First-principles data

Formula & System & Theory & Shortest bond length from Zn to the ligand's carbonyl O [Å] & Longest bond length from Zn to the ligand's carbonyl O [Å] & Shortest bond length from Zn to water [Å] & Longest bond length from Zn to water [Å] \\
\hline
aqueous-phase [Zn(C₅H₇O₂)₂(H₂O)₂] & octahedral, singlet, ligand bound by 4 carbonyl O; ligand, in any protonation state: acetylacetonate & B3LYP-D4/C-PCM with no outer waters & 2.040 & 2.067 & 2.236 & 2.260 \\